Simulation summary

r2SCAN predicts that H interstitial in an amorphous In-Ti mixed oxide (In:Ti = 5:1 by moles of metal) (q = +1, H attached to an O that binds In at 2.09 Å and 2.15 Å, with the second-nearest O 1.9 Å from H) (remark: a learned potential made the glass; this method's wavenumbers just missed their lab check) has a harmonic O-H stretching frequency of 3560 cm-1, an O–H bond distance of 0.975 angstrom and a Bader charge on H of 0.62 e.